Simulation summary

compound	space group	theory	result
Ta₆CoGa₂	P6̄2m	r2SCAN	Bader partial charge averaged over Ta sites 0.65 e; Bader partial charge averaged over Co sites -1.60 e; Bader partial charge averaged over Ga sites -1.14 e
Sc₂Mn₂Si₂C	I4/mmm	r2SCAN	volume 15.0 A^3/atom